Calculated properties

Pt/Cu(100) (single adatom, 3% biaxial tensile strain) by transition-state theory on RPBE with r2SCAN+rVV10's prefactor (remark: not checked against measurements; the prefactor is assumed, and may be tenfold off) => adatom-surface atom exchange rate per path at 25 °C 53000 s⁻¹, adatom-surface atom exchange rate per path at 100 °C 1.9e+06 s⁻¹, adatom-surface atom exchange rate per path at 250 °C 1.1e+08 s⁻¹, adatom-surface atom exchange rate per path at 400 °C 1e+09 s⁻¹